DFT results

binary-encounter-Bethe (BEB) theory on Hartree-Fock orbitals with an ωB97M-V threshold predicts that gaseous RuBr2(CO)2 (name: dibromodicarbonylruthenium) (remark: not checked against measurements; Hartree-Fock's electronic state may differ from DFT's) has a total electron-impact ionization cross section at 70 eV of 17.1 Å², a total electron-impact ionization cross section at 100 eV of 16.7 Å², a total electron-impact ionization cross section at 200 eV of 13.4 Å², a total electron-impact ionization cross section at 500 eV of 7.98 Å² and a total electron-impact ionization cross section at 1000 eV of 4.88 Å².

ωB97M-V//ωB97X-D3(BJ) gives the RuO + I⁺ dissociation channel of isolated RuOI⁺ (remark: not checked against measurements; includes a large, rough spin-orbit shift; a ground state's spin is unsure; spin-contaminated) a dissociation energy at 0 K of 3.86 eV.

DFT-LDA gives the SnS-type GeS monolayer (initially polar structure relaxed at +4% armchair strain and fixed zigzag cell length) (remark: not checked against measurements) a 2D stress along the armchair axis (positive if tensile) of 0.96 N/m and a 2D stress along the zigzag axis (positive if tensile) of 1.09 N/m.

r2SCAN with semicore states gives a Zn atom (bonded to 4 O at 1.93 to 2.09 Å) in a-InGaZnO4 cooled at a rate of 270 × 10¹² K/s (quenched sample no. 8, free of defects) (remark: such values missed their lab check; a learned potential made the glass) a quadrupole coupling C_Q of ⁶⁷Zn of 27.8 MHz.

RPBE ΔSCF on r2SCAN+rVV10 geometries gives an In atom (bonded to 3 C, and to N of the surface) of intact adsorbed InMe3 on bare TiN(100) surface (areal coverage of 0.86 per square nanometer) (remark: not checked against measurements; the hole is probably overscreened in this small cell) a core-level In 3d5/2 binding-energy shift (relative to In bonded to 3 C in gaseous InMe3, after adding the adsorbate-free surface's work function) of -2.86 eV.

transition-state theory on rev-vdW-DF2//r2SCAN+rVV10 (no better than guessing on published processes) gives the initial uptake of MoCl5 after the inhibitor butanethiol (100 Pa; a layer with a one-molecule gap in each cell wherever it stays) on Cu2O(100) representing native copper oxide (bridging OH density 5.6 nm⁻²) versus a-SiO2 (OH density 4.1 nm⁻²) (precursor gas at 10 Pa) (remark: this method missed its lab check on sticking probabilities; first steps on ideal surfaces, not a film's selectivity; one patch of a glass that a learned potential made; the slab has a lower form; this approach missed its lab check on selectivity; uptake on SiO2 may be too low; uptake on oxidised Cu may be too low) a log10 of the uptake rate on oxidised Cu over that on SiO2 (250 °C) of -4.0, a log10 of the uptake rate on oxidised Cu over that on SiO2 (400 °C) of -3.2 and a log10 of the uptake rate on oxidised Cu over that on SiO2 (550 °C) of -2.7.

ωB97M-V//ωB97X-D3(BJ) predicts that gaseous MnO3⁻ (singlet, anion of: manganese trioxide) has an electronic energy of the triplet relative to the singlet of 0.37 eV.

DFT (PBEsol) predicts that layered hexagonal (held flat) ZnO with Ca on 50% of the cation sites (stress-free, one quasi-random Zn24Ca24O48 cell) (remark: not checked against measurements) has an energy relative to the wurtzite phase of 25.0 meV per formula unit.

r2SCAN+rVV10 gives adsorbed NH2 on the hydroxylated (-111) surface of monoclinic HfO2, with 2.3 terminal and 2.3 bridging OH groups per nm² (molecular adsorbate, areal density 0.76 nm⁻²) a deformation energy of the surface of 0.19 eV, a deformation energy of the adsorbate of 0.03 eV, an interaction energy of the deformed adsorbate and surface of -1.53 eV, a nonlocal dispersion term of the adsorption energy of -0.16 eV, a zero-point energy change on adsorption of 0.14 eV and a highest harmonic wavenumber of the adsorbate of 3497 cm-1.

PBE0-D3(BJ) on r2SCAN+rVV10 geometries predicts that the reaction B-N + NH3 → B-NH2 + H-N of one molecule with one B-N bond in non-crystalline SiBCN with 8 atom % H (represented by Si28B24N54C8H10) (at one 1.48 Å bond selected for its low-energy transition state, attacked B coordinated to 2 N and 1 C, leaving N to 2 B and 1 Si at 102° and 112° to that bond) (remark: the same calculation in r2SCAN+rVV10 missed its lab check on reaction energies; the glass is a bond-switching model; other bonds change too; this glass's gap and easiest reactions may be those of defects; the molecule falls apart with next to no barrier) has a reaction energy (from the free gas and the empty glass, negative if favourable) of -1.37 eV.

B3LYP-D4/C-PCM gives the third intermediate in the aqueous cleavage of the Si-N bond of Si(NH2)2F-NHSiH3 (a cluster model of silicon nitride) by acid hydrolysis with H3O⁺ (4 further explicit waters, etchant at 1 mol/L, associative path; at this point: adduct) a Si-N distance (bond to the leaving group) of 1.967 Å, a Si-O distance (new bond) of 1.649 Å and an angle between the new bond and the bond to the leaving group of 87 degrees.

ωB97M-V/C-PCM//B3LYP-D4 with no outer waters and a literature proton hydration energy gives the aqueous reaction of [Ge(OH)5]⁻ with H2O to give [Ge(OH)6]²⁻ and H⁺ (remark: the same calculation in ωB97M-V/SMD missed its lab check) a pKa at 25 °C of 24.6.

ωB97M(2)//PBE0-D3(BJ) gives the gas-phase reaction SiHMe(OEt)2 → SiHMe(OEt) + OEt (remark: not checked against measurements) a bond dissociation enthalpy at 298 K of 501.1 kJ/mol.

r2SCAN meta-GGA predicts that a Ga atom (bonded to 5 O; 3.93 Å from the defect) at an O vacancy holding one H (charge +1; as H on metal; the missing O was bonded to 3 Ga; nearest metals Ga at 1.7 Å, Ga at 1.9 Å, Ga at 2.5 Å, Ga at 3.1 Å and Ga at 3.5 Å) in Ga2O3 with an amorphous structure (remark: not checked against measurements; a learned potential made the glass; without the cell's charged background, about 0.2 eV higher per unit of positive charge; with the core hole its sign may differ) has an initial-state Ga 1s binding-energy shift (relative to its element's mean in the defect-free film) of 0.92 eV and an initial-state Ga 1s binding-energy shift (relative to the same atom without the defect) of 0.01 eV.

B3LYP-D4/C-PCM predicts that the intermediate in the aqueous cleavage of the Ga-O bond of Ga(OH)2(H2O)-OGa(OH)2(H2O) (a cluster model of Ga2O3) by F⁻ (3 further explicit waters, etchant at 1 mol/L, a path on which the metal first binds the new group; at this point: with the bond whole and a new group other than water on the metal) has a Ga-O distance (bond to the leaving group) of 1.893 Å, a Ga-F distance (new bond) of 1.832 Å and an angle between the new bond and the bond to the leaving group of 106 degrees.

ωB97M-V/SMD//B3LYP-D4 predicts that the aqueous cleavage of the Si-O bond of Si(OH)2-O in the ring Si(OH)2O(Si(OH)2O)2 (a cluster model of strained SiO2) by HF with H3O⁺ (3 extra explicit H2O, [preassociated etchant] = 1 M, associative mechanism) (remark: this method missed its lab check) has a gas-phase electronic part of the Gibbs energy barrier at 25 °C of -91.8 kJ/mol, a continuum solvation part of the Gibbs energy barrier at 25 °C of 59.6 kJ/mol, a zero-point part of the Gibbs energy barrier at 25 °C of 18.4 kJ/mol, a thermal enthalpy part of the Gibbs energy barrier at 25 °C of -4.9 kJ/mol and an entropic (-TΔS) part of the Gibbs energy barrier at 25 °C of 67.8 kJ/mol.

r2SCAN+rVV10 predicts that a single Ru adatom on Mo(110) with Mn in a quarter of its top layer (remark: this method missed its lab check on metal adatoms; the added element's arrangement is assumed) has an adsorption energy from the free atom (negative if bound) of -6.086 eV.

LAK on r2SCAN geometries gives a Ga atom (bonded to 4 O at 1.81 to 1.88 Å) (the higher in coupling of 2 such) in indium gallium oxide (amorphous, 2 In per 1 Ga) (quenched sample no. 2, free of defects) (remark: such values missed their lab check; a learned potential made the glass) a quadrupole coupling C_Q of ⁷¹Ga of 30.4 MHz.

PBEsol + non-self-consistent spin-orbit coupling on rescaled r2SCAN geometries gives a freestanding 0.73-nm-thick (100)-oriented thin film of Pt-Al compound PtAl [P2_13] (thickness: 6 atomic layers, termination on both faces: Al/Pt cut 0.92 Å above the next Al/Pt layer, temperature: 300 K, current direction: more conductive in-plane <100>) (remark: not checked against measurements) a ballistic conductance per width (Fermi level shifted by -0.2 eV) of 4.56 G₀/nm, a ballistic conductance per width (Fermi level shifted by -0.1 eV) of 4.60 G₀/nm, a ballistic conductance per width (Fermi level shifted by +0.1 eV) of 3.95 G₀/nm and a ballistic conductance per width (Fermi level shifted by +0.2 eV) of 3.61 G₀/nm.

ωB97M-V/C-PCM//B3LYP-D4 gives the aqueous cleavage of the Ti-N bond of Ti(OOH)(OH)2-NHTi(OH)3 (a cluster model of titanium nitride in peroxide) by HCl (extra explicit H2O: 3, etchant: 1 mol/L, preassociated, pathway: metal binds incoming ligand first) (remark: this method missed its lab check; the change with temperature is unreliable; the metal has fewer neighbors than in many solids, so may react far more easily than its film; the metal may hold too few waters; ωB97M-V's barriers on metals are below measured ones; forms with a further bridge, which can be much lower, were left out) a log10 of the Eyring rate per bond in s⁻¹ (80 °C, 1 mol/L of preassociated etchant) of 6.4.

HSE06-D3(BJ)//r2SCAN+rVV10 gives the reaction Cl* + H* → HCl(g) (recombinative desorption) at an adatom and the nearest rest atom (Ge-Cl and Ge-H) on otherwise adsorbate-free Ge(111)-2×2 with adatoms (in-plane supercell area 1.66 nm²) (remark: r2SCAN+rVV10 missed its lab check on barriers) an activation barrier of 1.37 eV, a reverse barrier (from the adsorbed products) of 0.22 eV and an overall barrier (largest rise from any state to a later one, desorption included) of 1.50 eV.

PBEsol + a Boltzmann size-effect model predicts that the Ni-In compound Ni2In3 [P-3m1] (orientation-averaged, single crystal, diffuse surface scattering (p = 0)) (remark: not checked against measurements; its bulk resistivity comes from a calculation that missed its lab check) has a square-wire resistivity at 295 K (5 nm wide) of 36.8 μΩ cm, a square-wire resistivity at 295 K (10 nm wide) of 22.2 μΩ cm, a square-wire resistivity at 295 K (20 nm wide) of 14.6 μΩ cm and a square-wire resistivity at 295 K (50 nm wide) of 10.1 μΩ cm.

HSE06 hybrid DFT gives intralayer interstitial Cu in free-standing monolayer MoTe2 (2H phase) (remark: not checked against measurements) a binding energy of the free neutral atom to the sheet (positive if bound) of 1.02 eV.

HSE06 on r2SCAN geometries gives an O atom (bonded to 2 In, 1 Ga and 1 Zn; to 1 In, 1 Ga and 1 Zn without the defect; 3.69 Å from the defect) at an O vacancy (charge +2; the missing O was bonded to 1 In, 1 Ga and 2 Zn; nearest metals Zn at 2.4 Å, Zn at 2.4 Å, Ga at 2.6 Å, Zn at 3.3 Å and Ga at 3.4 Å) in amorphous indium gallium zinc oxide with an atomic ratio of In:Ga:Zn = 1:1:2 (remark: such values missed their lab check; a learned potential made the glass; includes a lasting rearrangement of the glass) a quadrupole coupling C_Q of ¹⁷O of -2.05 MHz.

r2SCAN meta-GGA predicts that bismuth-doped 4H-SiC (P6_3mc) containing 1.3×10²¹ cm⁻³ of substitutional Bi_Si (2.78% of that sublattice) (periodic supercell, dopant charge state q = 0, k site next to 4 C, undoped r2SCAN cell parameters, site point group 3m, SOC not included) (remark: not checked against measurements; another form is close in energy, and other methods may prefer it; its carriers are neither clearly free nor bound) has a shift on doping of the lowest level into which the conduction band edge splits of -0.270 eV, a spectral weight of the lowest level into which the conduction band edge splits of 49 %, a shift on doping of the second-lowest level into which the conduction band edge splits of 0.000 eV and a spectral weight of the second-lowest level into which the conduction band edge splits of 41 %.

optB88-vdW//rev-vdW-DF2 gives the reaction Ni(CH2CHCH2)Cp(g) + 13/5 Al(C2H5)3(g) → NiAl(s) + 8/5 Al(C2H5)2Cp(g) + 23/5 C2H4(g) + 33/10 H2(g) (remark: this method missed its lab check, putting depositions too far uphill) an electronic reaction energy of 2.09 eV, a reaction free energy with each gas at 1 bar (200 °C) of -2.17 eV, a reaction free energy with each gas at 1 bar (300 °C) of -2.90 eV and a reaction free energy with each gas at 1 bar (400 °C) of -3.62 eV.

HSE06 on r2SCAN geometries predicts that an In atom (bonded to 6 O; 3.88 Å from the defect) at an O vacancy (charge +2; the missing O was bonded to 4 In; nearest metals In at 2.3 Å, In at 2.3 Å, In at 2.5 Å, In at 2.6 Å and Ga at 3.7 Å) in amorphous In-Ga-Zn oxide (In:Ga:Zn = 4:1:1) (remark: such values missed their lab check, which had only other elements; a learned potential made the glass) has a quadrupole coupling C_Q of ¹¹⁵In of 284 MHz.

transition-state theory on optB88-vdW//r2SCAN+rVV10 predicts that the reaction PH2(tBu) → C4H10P* + H* (by P-H scission, with the H going to the surface's N or O, opening one of the surface's Si-N bonds; PH2(tBu) = (tert-butyl)phosphine) on amorphous Si2N2O with 1.7 NH2, 3.4 OH and 3.4 NH per nm² (1.18 nm² cell, gas at 10 Pa) (remark: r2SCAN+rVV10 missed its lab check on sticking probabilities; its edge-sharing tetrahedra may be unusually reactive; one patch of a glass that a learned potential made; the slab has a lower form) has a Arrhenius activation energy of the reaction from the adsorbed state (250 °C) of 1.84 eV, a log10 of the rate constant of the reaction from the adsorbed state in s⁻¹ (250 °C) of -6.2, a log10 of the reverse rate constant in s⁻¹ (250 °C) of -2.8 and a log10 of the forward rate per site in s⁻¹, ignoring the reverse reaction (250 °C) of -12.8.

PBEsol on r2SCAN+rVV10 geometries predicts that a free-standing (101) slab of polar orthorhombic (Pca21) ZrO2 with 8 cation layers (biaxially strained by +1.5%, positive and negative faces capped with OH⁻ and H⁺ respectively, 1 of each per 38 Å² cell, polar axis [001]) (remark: not checked against measurements) has a surface energy (mean of both faces, relative to the equally strained crystal and free H2O at 0 K) of 1.13 J/m2, an energy relative to the bulk monoclinic (P21/c) phase without strain and free H2O at 0 K of 410.0 meV per cation, an energy of the equally strained crystal that it was cut from relative to the bulk monoclinic (P21/c) phase without strain of 73.5 meV per cation and an energy change from the bare film (per pair of charges put on the faces, taking up H2O, negative if favorable) of -2.799 eV.

HSE06 on r2SCAN+rVV10 geometries predicts that non-polar orthorhombic HfO2 (space group Pbcn) co-doped with 12.5 cat.% Y and 12.5 cat.% Ta (stress-free, Hf24Y4Ta4O64 SQS supercell, one configuration) (remark: not checked against measurements) has an energy relative to the polar Pca21 phase of -21.1 meV per formula unit.

ωB97M-V/C-PCM//B3LYP-D4 gives the splitting of the silicon model compound SiH2(OH)-SiF3 at the Si-Si bond by the F⁻ anion in water (associative attack at 1 molar etchant, with 3 more water molecules included explicitly) (remark: this method missed its lab check; the change with temperature is unreliable) a log10 of the Eyring rate per bond in s⁻¹ (80 °C, 1 mol/L of etchant) of 7.7.

scalar-relativistic Hartree-Fock predicts that a pair of neutral Fe and Y atoms in vacuum (pair energy minus the sum of the isolated-atom energies, lowest state found) (remark: not checked against measurements) has an interaction energy (0.6 Å apart) of 931.6 eV, an interaction energy (0.7 Å apart) of 537.6 eV, an interaction energy (0.8 Å apart) of 301.4 eV, an interaction energy (0.9 Å apart) of 175.1 eV, an interaction energy (1 Å apart) of 105.9 eV and an interaction energy (1.1 Å apart) of 66.39 eV.